{"formula": "hafnium thorium chloride HfThCl₈", "sg": "No. 119", "xc": "PET-OMat-S (machine-learned potential)", "E_f [eV per atom]": -2.12}